Relaxed structures from a DFT study of these cases:
- an O vacancy with 2 N in place of 2 O beside it near the interface of Al2SiO5 on GaN(0001)
- an O vacancy near the interface of Al2SiO5 on GaN(0001)

They can include metastable forms and reference structures, such as a clean host or a free molecule. Learned potentials proposed many of the starting structures, and made any amorphous part.

A periodic cell (Al30Ga75H4N77O73Si15, charge +4), relaxed in r2SCAN:
274
Lattice="11.4785 0 0 -0.4415 11.47 0 0.5053 -0.5656 23.5528" pbc="T T T"
N 3.587 0.933 0.013
N 0.471 1.654 0.012
N 4.957 6.279 0.031
N 0.982 10.143 0.032
N 2.761 3.939 0.063
N 8.092 5.553 0.08
N 10.27 7.848 0.068
N 7.221 8.576 0.069
N 9.368 10.868 0.061
Ga 8.459 0.735 0.442
Ga 5.383 1.448 0.522
Ga 10.694 2.979 0.631
Ga 7.665 3.74 0.596
Ga 9.893 6.018 0.641
Ga 3.608 7.545 0.595
Ga 5.855 9.828 0.603
Ga 2.79 10.569 0.628
Ga 2.229 2.18 0.691
Ga 4.49 4.555 0.703
Ga 1.43 5.286 0.654
Ga 6.702 6.817 0.68
Ga 0.567 8.343 0.687
Ga 8.924 9.085 0.735
Ga -0.346 11.386 0.714
N 8.481 0.723 2.447
N 5.411 1.472 2.482
N 7.624 3.757 2.531
N 2.304 2.215 2.613
N 10.701 2.995 2.581
N 4.527 4.517 2.618
N 1.45 5.297 2.592
N 9.847 6.055 2.587
N 6.739 6.818 2.621
N 3.634 7.581 2.574
N 0.572 8.357 2.614
N 5.862 9.902 2.556
N 2.765 10.647 2.574
N -0.336 11.404 2.633
N 8.957 9.121 2.651
Ga 6.74 0.215 3.18
Ga 3.657 0.953 3.217
Ga 8.935 2.48 3.2
Ga 5.862 3.244 3.201
Ga 2.761 4.007 3.245
Ga 11.159 4.778 3.235
Ga 8.073 5.547 3.22
Ga 4.965 6.318 3.233
Ga 7.172 8.614 3.234
Ga 4.09 9.371 3.204
Ga 9.358 10.929 3.222
Ga 0.541 1.722 3.26
Ga 1.894 7.081 3.253
Ga 10.287 7.84 3.254
Ga 1.01 10.145 3.255
N 6.75 0.233 5.149
N 3.665 0.983 5.175
N 0.566 1.743 5.21
N 8.952 2.507 5.163
N 5.874 3.273 5.156
N 2.778 4.027 5.196
N 11.173 4.796 5.186
N 8.083 5.559 5.176
N 4.981 6.325 5.184
N 1.898 7.097 5.198
N 10.297 7.864 5.202
N 7.182 8.629 5.186
N 4.094 9.398 5.164
N 1.015 10.17 5.203
N 9.386 10.944 5.178
Ga 0.12 -0.041 5.836
Ga 8.508 0.737 5.824
Ga 5.424 1.505 5.809
Ga 2.339 2.248 5.838
Ga 10.718 3.018 5.816
Ga 7.632 3.782 5.812
Ga 4.549 4.542 5.817
Ga 1.463 5.312 5.819
Ga 9.849 6.075 5.809
Ga 6.749 6.835 5.803
Ga 3.672 7.614 5.81
Ga 0.59 8.387 5.832
Ga 8.958 9.148 5.79
Ga 5.855 9.915 5.792
Ga 2.785 10.675 5.834
N 8.98 9.16 7.746
N 11.607 -0.025 7.813
N 8.526 0.758 7.802
N 5.423 1.543 7.771
N 2.341 2.264 7.815
N 10.733 3.036 7.785
N 7.643 3.804 7.788
N 4.56 4.553 7.788
N 1.481 5.331 7.776
N 9.869 6.092 7.774
N 6.762 6.843 7.767
N 3.692 7.625 7.76
N 0.621 8.423 7.792
N 5.858 9.933 7.751
N 2.793 10.704 7.81
Ga 10.324 7.898 8.349
Ga 7.202 8.652 8.328
Ga 6.728 0.253 8.359
Ga 0.569 1.76 8.417
Ga 8.973 2.555 8.416
Ga 5.886 3.304 8.447
Ga 2.797 4.057 8.414
Ga 11.203 4.818 8.377
Ga 8.1 5.591 8.387
Ga 4.987 6.343 8.405
Ga 1.94 7.122 8.391
Ga 4.098 9.398 8.421
Ga 9.397 10.924 8.416
Ga 3.688 1.01 8.453
Ga 1.038 10.211 8.46
N 6.71 0.283 10.305
N 1.968 7.135 10.334
N 10.377 7.909 10.294
N 7.206 8.662 10.26
N 3.707 1.05 10.447
N 0.554 1.775 10.415
N 8.989 2.593 10.428
N 2.798 4.07 10.399
N 11.234 4.826 10.36
N 8.143 5.624 10.388
N 4.992 6.334 10.38
N 4.093 9.398 10.386
N 9.369 10.927 10.421
N 5.913 3.334 10.465
N 1.04 10.27 10.498
Ga 9.95 6.145 10.838
Ga 5.884 9.935 10.85
Ga 8.462 0.776 10.851
Ga 6.746 6.907 10.855
Ga 0.656 8.416 10.912
Ga 11.546 0.012 11.033
Ga 2.327 2.292 10.965
Ga 10.761 3.084 11.007
Ga 7.669 3.871 11.045
Ga 4.546 4.587 11.047
Ga 1.514 5.387 10.952
Ga 8.96 9.084 10.984
Ga 5.477 1.538 11.084
Ga 3.707 7.626 11.102
Ga 2.867 10.717 11.103
H 9.03 8.656 12.466
O 5.932 10.013 12.639
O 8.229 0.949 12.694
O 6.903 6.811 12.705
O 1.051 8.292 12.723
O 10.049 5.981 12.817
O 2.216 2.22 12.877
O 4.269 4.221 12.933
O 1.35 5.542 12.869
O 3.741 7.269 12.918
O 3.365 10.924 12.887
O 11.097 0.484 12.973
O 5.56 1.816 13.044
O 11.103 3.283 12.976
N 7.943 4.316 13.193
Al 8.436 6.256 13.396
Al 11.322 4.956 13.535
Al 0.58 1.892 13.62
Al 9.477 0.194 13.693
Al 3.918 2.391 13.657
Al 2.32 6.767 13.752
Al 7.125 1.499 13.974
O 8.138 10.123 14.003
N 7.893 3.513 14.136
Si 0.615 8.937 14.129
Si 6.463 10.084 14.095
Al 6.292 7.266 14.345
O 1.329 10.383 14.32
O 10.557 9.061 14.439
Si 2.821 11.041 14.366
Si 4.41 4.852 14.458
O 8.156 7.394 14.707
O 3.293 1.149 14.845
O 5.692 5.717 14.823
O 6.437 -0.042 14.96
O 3.078 5.619 15.049
O 1.255 7.633 15.01
O 5.945 8.84 14.978
O 8.828 1.059 15.071
Al 8.967 8.915 15.057
O 4.289 3.364 15.184
O 11.342 5.09 15.338
O 0.29 1.813 15.4
O 3.506 10.365 15.735
Si 8.319 4.008 15.905
Al 0.336 6.63 16.221
O 6.882 3.365 16.333
O 8.568 5.502 16.303
O 9.585 3.094 16.377
O 1.905 3.466 16.385
Al 11.574 3.551 16.445
Al 3.362 2.253 16.538
O 8.745 9.826 16.497
Al 5.086 10.933 16.59
Al 0.754 0.66 16.699
Al 9.293 1.322 16.736
O 0.617 10.381 16.707
O 5.153 1.321 16.802
Al 2.83 4.928 16.878
O 10.975 7.88 17.11
O 2.416 0.86 17.298
Si 6.393 2.199 17.297
Al 2.469 10.519 17.306
O 1.47 6.024 17.37
O 7.69 1.242 17.593
O 3.805 6.304 17.649
O 10.744 0.795 17.655
O 6.347 9.973 17.713
O 6.457 6.126 17.837
Si 0.208 9.17 17.763
O 3.864 3.575 17.859
Al 8.186 6.294 17.924
Si 8.004 9.562 17.898
O 1.867 8.835 17.97
O 4.027 10.609 18.134
O 11.278 3.77 18.186
O 8.212 8.022 18.312
Al 2.393 7.182 18.411
Si 5.138 6.526 18.588
O 6.258 2.732 18.844
O 9.053 5.115 18.927
O 8.511 10.715 18.908
O 11.096 9.915 19.028
O 4.789 8.013 19.122
Al 5.17 9.716 19.096
Si 10.02 3.872 19.179
Al 10.523 -0.164 19.26
O 9.224 2.404 19.302
Al 4.845 3.708 19.306
Al 7.634 1.658 19.475
O 4.979 5.381 19.781
O 2.083 6.917 20.028
O 6.965 0.29 20.263
O 10.701 0.823 20.834
O 10.505 3.725 20.826
O 5.322 9.876 20.907
O 4.779 2.949 21.036
O 1.726 -0.415 21.213
O 7.722 2.364 21.204
O 1.547 2.525 21.295
O 2.364 4.726 21.321
O 9.373 7.226 21.294
O 6.287 7.468 21.341
O 7.949 9.734 21.343
Al 9.569 2.207 21.374
O 0.193 8.644 21.447
O 2.896 9.025 21.354
O 6.731 4.621 21.466
O 0.376 6.05 21.517
Si 2.339 6.376 21.528
Si 6.681 10.697 21.462
Al 0.563 4.227 21.628
Al 5.559 5.907 21.623
O 3.972 6.726 21.625
Al 0.851 0.964 21.685
Al 7.892 8.036 21.73
Al 4.546 8.433 21.656
Si 6.402 3.12 21.816
Al 3.11 3.22 21.799
Si 1.487 9.58 21.807
Si 10.857 7.305 21.866
H 4.027 0.3 22.547
H 8.556 5.045 22.613
H 9.898 10.207 22.596
N 7.143 -0.37 23.23
N 9.476 1.962 23.315
N 2.287 6.512 23.431
N 6.312 2.712 23.479
N 11.694 4.153 23.505
N 4.618 8.759 23.545

A periodic cell (Al30Ga75H4N77O73Si15, charge +4), relaxed in r2SCAN:
274
Lattice="11.4785 0 0 -0.4415 11.47 0 0.5053 -0.5656 23.5528" pbc="T T T"
N 3.586 0.884 0.011
N 0.481 1.63 0.009
N 2.787 3.905 0.019
N 0.966 10.11 0.049
N 9.361 10.854 0.049
N 8.106 5.53 0.074
N 10.276 7.826 0.073
N 7.225 8.574 0.053
Ga 8.45 0.722 0.422
Ga 5.37 1.424 0.529
Ga 10.691 2.957 0.598
Ga 7.656 3.716 0.574
Ga 1.458 5.252 0.619
Ga 9.905 5.99 0.626
Ga 3.634 7.48 0.571
Ga 5.835 9.788 0.588
Ga 2.794 10.51 0.608
Ga 2.241 2.157 0.66
Ga 4.516 4.511 0.658
Ga 6.724 6.801 0.655
Ga 0.582 8.297 0.68
Ga 8.927 9.067 0.722
Ga -0.352 11.365 0.707
N 8.468 0.689 2.438
N 5.396 1.438 2.485
N 7.61 3.724 2.519
N 5.848 9.865 2.546
N 2.298 2.181 2.59
N 10.688 2.96 2.559
N 4.525 4.479 2.589
N 1.449 5.259 2.569
N 9.84 6.022 2.579
N 6.737 6.79 2.605
N 3.632 7.531 2.558
N 0.567 8.314 2.61
N 8.948 9.09 2.642
N 2.756 10.602 2.563
N -0.349 11.37 2.627
Ga 6.726 0.176 3.16
Ga 3.639 0.912 3.194
Ga 0.531 1.691 3.23
Ga 8.923 2.446 3.172
Ga 5.851 3.21 3.186
Ga 2.758 3.971 3.211
Ga 11.156 4.742 3.199
Ga 8.064 5.512 3.197
Ga 4.962 6.277 3.204
Ga 1.891 7.037 3.233
Ga 10.277 7.807 3.236
Ga 7.163 8.583 3.215
Ga 4.079 9.323 3.182
Ga 0.998 10.105 3.233
Ga 9.345 10.897 3.205
N 6.724 0.187 5.135
N 8.928 2.465 5.146
N 3.637 0.937 5.156
N 0.544 1.703 5.186
N 5.849 3.231 5.152
N 2.758 3.987 5.169
N 11.154 4.755 5.158
N 8.059 5.517 5.165
N 4.962 6.286 5.162
N 1.88 7.056 5.186
N 10.271 7.826 5.193
N 7.162 8.592 5.175
N 4.074 9.35 5.151
N 0.99 10.127 5.186
N 9.362 10.9 5.167
Ga 11.575 -0.079 5.808
Ga 8.481 0.691 5.792
Ga 5.394 1.453 5.779
Ga 2.314 2.21 5.806
Ga 10.698 2.979 5.779
Ga 7.61 3.737 5.785
Ga 4.52 4.51 5.787
Ga 1.441 5.268 5.789
Ga 9.832 6.031 5.773
Ga 6.723 6.799 5.773
Ga 3.654 7.568 5.797
Ga 0.568 8.344 5.808
Ga 8.932 9.109 5.78
Ga 5.83 9.871 5.778
Ga 2.76 10.625 5.805
N 5.378 1.475 7.749
N 1.442 5.283 7.748
N 9.84 6.041 7.743
N 6.724 6.809 7.744
N 5.825 9.885 7.748
N 11.567 -0.065 7.791
N 8.487 0.702 7.773
N 2.304 2.225 7.785
N 10.7 2.993 7.752
N 7.608 3.75 7.792
N 4.515 4.527 7.764
N 3.667 7.575 7.756
N 0.583 8.375 7.776
N 8.938 9.118 7.757
N 2.755 10.642 7.779
Ga 8.066 5.568 8.319
Ga 10.29 7.84 8.311
Ga 7.154 8.604 8.328
Ga 6.699 0.203 8.35
Ga 3.624 0.947 8.412
Ga 0.533 1.721 8.39
Ga 8.959 2.475 8.363
Ga 5.81 3.249 8.361
Ga 2.754 4.018 8.394
Ga 11.172 4.768 8.357
Ga 4.966 6.302 8.413
Ga 1.905 7.068 8.363
Ga 4.063 9.353 8.412
Ga 0.998 10.169 8.431
Ga 9.363 10.896 8.397
N 6.671 0.237 10.3
N 11.195 4.771 10.342
N 8.092 5.573 10.338
N 1.914 7.08 10.301
N 10.307 7.834 10.271
N 7.156 8.602 10.289
N 3.607 0.974 10.397
N 0.495 1.744 10.371
N 8.96 2.505 10.409
N 5.825 3.276 10.393
N 2.752 4.035 10.377
N 4.988 6.293 10.406
N 4.059 9.348 10.383
N 9.318 10.906 10.439
N 0.985 10.226 10.452
Ga 7.609 3.789 10.659
Ga 9.896 6.047 10.828
Ga 0.603 8.373 10.85
Ga 8.928 9.062 10.823
Ga 2.26 2.253 10.927
Ga 5.829 9.89 10.882
Ga 11.522 -0.009 11.035
Ga 8.39 0.729 10.95
Ga 5.363 1.475 10.968
Ga 10.72 3.042 11.028
Ga 4.491 4.549 11.039
Ga 1.467 5.345 10.974
Ga 6.732 6.84 10.951
Ga 3.645 7.575 11.082
Ga 2.803 10.646 11.108
H 9.115 8.675 12.421
O 0.903 8.289 12.641
O 6.038 10.165 12.651
O 8.159 0.948 12.841
O 2.111 2.232 12.825
O 9.994 6.003 12.807
O 7.187 6.915 12.769
O 11.088 0.479 12.9
O 5.291 1.681 12.877
O 4.231 4.195 12.909
O 1.299 5.489 12.888
O 3.651 7.199 12.863
O 3.317 10.702 12.891
O 11.02 3.288 12.962
Al 8.872 7.251 13.257
Al 0.501 1.911 13.648
Al 3.757 2.349 13.625
Al 11.238 4.953 13.573
Al 9.495 0.163 13.729
Al 6.69 1.222 13.842
Al 2.344 6.633 13.804
Si 0.597 8.866 14.085
Si 6.494 9.93 14.129
O 8.17 10.055 14.111
Si 4.466 4.785 14.438
O 10.512 8.885 14.407
O 1.294 10.289 14.362
Si 2.794 10.951 14.374
Al 6.57 7.077 14.479
O 3.224 1.065 14.748
N 7.829 3.557 14.723
O 5.812 5.561 14.764
O 8.315 7.499 14.885
O 5.947 8.64 14.88
O 6.447 -0.195 14.991
O 1.268 7.588 14.95
N 7.119 2.595 15.097
O 4.267 3.294 15.124
O 3.193 5.61 15.084
O 9.631 0.78 15.254
Al 9.065 9.04 15.343
O 0.483 2.016 15.425
O 11.396 5.148 15.358
O 3.525 10.393 15.783
Al 0.327 6.695 16.244
Si 8.457 4.346 16.3
O 9.706 3.258 16.436
Al 3.494 2.389 16.646
O 1.98 3.598 16.596
Al 11.646 3.689 16.563
O 8.93 5.818 16.646
Al 5.55 -0.393 16.663
Al 0.877 0.838 16.706
O 5.267 1.463 16.692
Al 9.512 1.479 16.771
O 8.865 9.918 16.761
O 0.677 10.546 16.765
Al 2.935 5.065 16.966
Si 6.608 2.398 17.066
O 11.027 8.035 17.074
O 7.147 3.954 17.176
O 2.542 0.987 17.326
O 1.552 6.181 17.341
Al 2.524 10.635 17.349
O 7.84 1.326 17.394
O 3.896 6.49 17.698
O 10.95 1.032 17.774
O 4.067 3.748 17.812
O 6.583 6.645 17.8
Si 0.233 9.316 17.782
O 6.406 10.088 17.8
O 1.88 8.978 18.053
Si 8.04 9.771 18.126
Al 8.299 6.564 18.2
O 4.074 10.751 18.183
O 11.237 3.982 18.299
Al 2.442 7.318 18.425
Si 5.243 6.753 18.624
O 8.341 8.299 18.713
O 6.261 2.46 18.795
O 8.936 -0.343 19.004
O 11.021 10.007 19.027
Al 5.128 3.735 19.217
O 9.002 5.248 19.189
Al 10.624 0.034 19.268
Al 7.676 1.384 19.31
Si 9.963 3.972 19.29
O 4.81 8.197 19.282
Al 5.233 9.989 19.261
O 9.18 2.469 19.363
O 5.257 5.444 19.676
O 2.094 6.843 19.979
O 6.712 0.074 20.092
O 10.771 0.866 20.875
O 10.477 3.729 20.912
O 4.826 2.981 20.984
O 5.162 9.9 21.13
O 1.812 -0.458 21.237
O 7.659 2.036 21.188
Al 9.538 2.182 21.344
O 1.599 2.496 21.272
O 2.342 4.723 21.325
O 9.359 7.233 21.315
O 6.319 7.425 21.335
O 7.856 9.767 21.296
O 6.838 4.484 21.435
O 0.125 8.671 21.447
O 2.798 8.757 21.443
O 0.368 6.058 21.511
Si 2.376 6.384 21.501
Si 6.571 10.695 21.502
Al 0.571 4.229 21.624
Al 5.665 5.816 21.567
O 4.035 6.588 21.571
Al 4.547 8.317 21.606
Al 0.923 0.945 21.688
Al 3.15 3.23 21.732
Al 7.891 8.067 21.704
Si 6.433 2.985 21.755
Si 1.464 9.521 21.832
Si 10.847 7.296 21.868
H 4.037 0.255 22.544
H 8.572 5.011 22.606
H 9.911 10.196 22.585
N 7.131 -0.377 23.247
N 9.467 1.945 23.305
N 6.321 2.659 23.449
N 2.315 6.482 23.418
N 11.712 4.133 23.504
N 5.51 5.663 23.547
N 4.612 8.685 23.537

A periodic cell (Al30Ga75H4N77O73Si15, charge +4), relaxed in HSE06:
274
Lattice="11.4785 0 0 -0.4415 11.47 0 0.5053 -0.5656 23.5528" pbc="T T T"
N 3.583 0.932 0.018
N 0.469 1.657 0.016
N 4.957 6.283 0.037
N 0.976 10.142 0.044
N 2.769 3.939 0.055
N 8.089 5.553 0.084
N 10.268 7.848 0.078
N 7.216 8.582 0.07
N 9.362 10.868 0.065
Ga 8.454 0.734 0.441
Ga 5.378 1.45 0.521
Ga 10.69 2.978 0.63
Ga 7.66 3.739 0.592
Ga 9.89 6.017 0.645
Ga 3.607 7.547 0.594
Ga 5.85 9.831 0.601
Ga 2.786 10.568 0.632
Ga 2.228 2.182 0.687
Ga 4.495 4.554 0.698
Ga 1.437 5.285 0.654
Ga 6.703 6.82 0.681
Ga 0.565 8.34 0.693
Ga 8.92 9.085 0.737
Ga -0.352 11.388 0.715
N 8.476 0.713 2.448
N 5.407 1.464 2.481
N 7.619 3.747 2.529
N 2.301 2.208 2.61
N 10.695 2.986 2.58
N 4.526 4.508 2.614
N 1.449 5.287 2.593
N 9.843 6.045 2.59
N 6.737 6.809 2.621
N 3.631 7.571 2.574
N 0.568 8.345 2.618
N 5.858 9.892 2.555
N 2.761 10.637 2.578
N -0.341 11.395 2.634
N 8.952 9.111 2.653
Ga 6.735 0.203 3.178
Ga 3.652 0.944 3.213
Ga 8.93 2.469 3.196
Ga 5.859 3.234 3.199
Ga 2.76 3.997 3.242
Ga 11.157 4.768 3.232
Ga 8.069 5.535 3.219
Ga 4.963 6.308 3.231
Ga 7.168 8.603 3.234
Ga 4.087 9.359 3.203
Ga 9.354 10.918 3.222
Ga 0.537 1.713 3.256
Ga 1.892 7.07 3.253
Ga 10.283 7.829 3.256
Ga 1.005 10.133 3.254
N 6.744 0.21 5.147
N 3.659 0.963 5.171
N 0.562 1.724 5.205
N 8.946 2.486 5.16
N 5.868 3.253 5.155
N 2.775 4.009 5.193
N 11.168 4.777 5.185
N 8.077 5.536 5.175
N 4.978 6.306 5.183
N 1.895 7.078 5.199
N 10.291 7.841 5.204
N 7.178 8.606 5.186
N 4.09 9.376 5.163
N 1.01 10.149 5.201
N 9.381 10.921 5.178
Ga 11.595 -0.061 5.827
Ga 8.502 0.714 5.818
Ga 5.417 1.482 5.801
Ga 2.334 2.229 5.83
Ga 10.713 2.997 5.808
Ga 7.626 3.759 5.808
Ga 4.545 4.524 5.814
Ga 1.458 5.292 5.814
Ga 9.841 6.052 5.81
Ga 6.746 6.811 5.804
Ga 3.67 7.592 5.811
Ga 0.584 8.366 5.829
Ga 8.951 9.124 5.789
Ga 5.851 9.89 5.791
Ga 2.78 10.652 5.828
N 8.971 9.126 7.744
N 11.604 -0.052 7.803
N 8.518 0.724 7.795
N 5.415 1.509 7.762
N 2.336 2.238 7.806
N 10.727 3.007 7.777
N 7.635 3.767 7.785
N 4.556 4.528 7.787
N 1.475 5.304 7.771
N 9.855 6.059 7.778
N 6.761 6.807 7.771
N 3.69 7.593 7.762
N 0.611 8.393 7.79
N 5.855 9.893 7.75
N 2.787 10.67 7.802
Ga 6.718 0.216 8.347
Ga 10.314 7.864 8.348
Ga 7.198 8.612 8.336
Ga 3.677 0.977 8.438
Ga 0.564 1.732 8.405
Ga 8.969 2.518 8.403
Ga 5.875 3.269 8.435
Ga 2.792 4.03 8.405
Ga 11.197 4.789 8.37
Ga 8.089 5.546 8.395
Ga 4.989 6.314 8.413
Ga 1.933 7.094 8.383
Ga 4.094 9.369 8.418
Ga 9.395 10.892 8.399
Ga 1.031 10.181 8.452
N 6.696 0.236 10.29
N 1.959 7.105 10.326
N 10.363 7.864 10.294
N 7.202 8.606 10.272
N 3.687 1.01 10.427
N 0.549 1.745 10.401
N 8.991 2.538 10.414
N 2.793 4.041 10.39
N 11.229 4.793 10.35
N 8.131 5.545 10.415
N 5.003 6.301 10.393
N 4.089 9.364 10.383
N 9.371 10.888 10.396
N 5.896 3.287 10.45
N 1.03 10.235 10.488
Ga 8.457 0.72 10.816
Ga 9.933 6.099 10.836
Ga 2.321 2.261 10.948
Ga 1.507 5.357 10.941
Ga 6.761 6.851 10.898
Ga 0.643 8.382 10.904
Ga 5.88 9.89 10.854
Ga 11.539 -0.016 11.015
Ga 10.758 3.052 10.992
Ga 7.654 3.776 11.041
Ga 4.542 4.552 11.038
Ga 8.958 9.053 10.977
Ga 5.452 1.491 11.056
Ga 3.7 7.591 11.09
Ga 2.857 10.681 11.095
H 9.043 8.688 12.481
O 5.978 9.94 12.642
O 8.2 0.846 12.651
O 1.029 8.277 12.718
O 10.047 5.939 12.796
O 6.976 6.715 12.753
O 2.211 2.206 12.859
O 4.274 4.212 12.933
O 1.349 5.528 12.857
O 3.723 7.243 12.901
O 3.362 10.891 12.878
O 11.085 0.478 12.96
O 5.512 1.772 13.008
O 11.111 3.273 12.957
N 7.73 3.486 13.354
Al 11.331 4.939 13.527
Al 8.504 6.251 13.496
Al 0.576 1.883 13.604
Al 3.903 2.382 13.644
Al 9.465 0.192 13.678
Al 2.312 6.755 13.742
Al 7.11 1.507 13.887
N 8.169 4.375 14.094
Si 0.62 8.929 14.125
Si 6.484 10.069 14.103
O 8.161 10.124 14.059
O 1.341 10.366 14.317
Al 6.334 7.246 14.373
Si 2.828 11.035 14.357
Si 4.4 4.852 14.453
O 10.568 9.039 14.464
O 3.286 1.144 14.83
O 5.669 5.724 14.843
O 8.188 7.396 14.77
O 6.446 -0.047 14.936
O 8.815 1.148 14.999
O 3.07 5.612 15.047
O 1.274 7.637 15.002
O 5.973 8.822 14.983
Al 8.988 8.925 15.115
O 4.274 3.36 15.171
O 11.346 5.13 15.329
O 0.303 1.832 15.381
O 3.523 10.386 15.732
Si 8.384 4.163 15.925
O 6.985 3.337 16.158
Al 0.349 6.666 16.224
O 9.63 3.177 16.306
O 1.895 3.494 16.419
Al 3.377 2.289 16.536
Al 11.57 3.607 16.46
O 8.615 5.584 16.523
O 8.766 9.827 16.552
Al 5.102 10.974 16.582
Al 0.781 0.707 16.688
Al 9.324 1.411 16.658
O 0.648 10.429 16.711
O 5.207 1.365 16.773
Al 2.833 4.956 16.888
O 11.005 7.927 17.115
Si 6.461 2.254 17.219
O 2.442 0.901 17.295
Al 2.487 10.556 17.296
O 1.48 6.06 17.372
O 10.75 0.856 17.613
O 7.747 1.298 17.551
O 3.809 6.331 17.66
O 6.357 10.008 17.736
O 3.887 3.606 17.841
Si 0.228 9.221 17.764
O 6.472 6.203 17.916
O 1.878 8.877 17.983
Si 8.012 9.615 17.954
Al 8.196 6.362 18.095
O 4.042 10.654 18.121
O 11.238 3.842 18.191
Al 2.399 7.217 18.424
O 8.218 8.098 18.441
Si 5.122 6.563 18.622
O 6.318 2.804 18.764
O 8.51 10.806 18.927
O 11.096 9.982 19.007
O 9.047 5.166 19.087
O 4.743 8.049 19.141
Al 5.162 9.748 19.099
Al 10.534 -0.09 19.232
Si 10.017 3.914 19.228
O 9.238 2.434 19.319
Al 4.883 3.729 19.279
Al 7.652 1.661 19.445
O 4.966 5.395 19.79
O 2.08 6.921 20.034
O 6.932 0.32 20.258
O 10.721 0.854 20.825
O 10.528 3.725 20.854
O 5.306 9.896 20.91
O 4.796 2.953 21.004
O 1.73 -0.411 21.234
O 7.722 2.374 21.189
O 1.569 2.529 21.302
O 2.363 4.737 21.334
O 9.372 7.254 21.314
O 6.28 7.479 21.342
O 7.924 9.754 21.337
Al 9.573 2.216 21.373
O 2.885 9.019 21.374
O 6.721 4.629 21.472
O 0.381 6.061 21.532
Si 2.334 6.387 21.536
O 0.189 8.652 21.457
Si 6.663 10.721 21.457
Al 5.555 5.917 21.636
O 3.969 6.733 21.634
Al 0.861 0.975 21.689
Al 0.576 4.235 21.651
Al 7.883 8.059 21.732
Al 4.541 8.442 21.656
Si 6.404 3.124 21.804
Al 3.126 3.233 21.788
Si 1.482 9.583 21.823
Si 10.857 7.314 21.879
H 4.02 0.297 22.556
H 8.551 5.046 22.62
H 9.896 10.207 22.602
N 7.136 -0.362 23.229
N 9.471 1.961 23.315
N 2.288 6.514 23.437
N 6.31 2.711 23.467
N 11.697 4.155 23.518
N 4.615 8.763 23.548
